Al<sub>3</sub>Ag<sub>7</sub> in Amm2, no. 38, (051) facet / r2SCAN / surface energy 0.90 J/m2
Rh<sub>2</sub>MgP in Pnma, no. 62, (201) facet / r2SCAN / work function 4.35 eV